Calculated properties

PET-OMat-S (machine-learned potential) run on Ag1 Al2 Ni1 (Fm3̄m, No. 225) finished: ΔE_mix vs. Pm3̄m NiAl and Pm3̄m AgAl = 52.44 meV atom⁻¹
DFT (PBEsol) run on NiAg7Al8 (Pm-3m) (remark: doubtful: the cell and its end members may not have kept one structure) finished: ΔE_mix vs. Pm3̄m NiAl and Pm3̄m AgAl = 11.29 meV atom⁻¹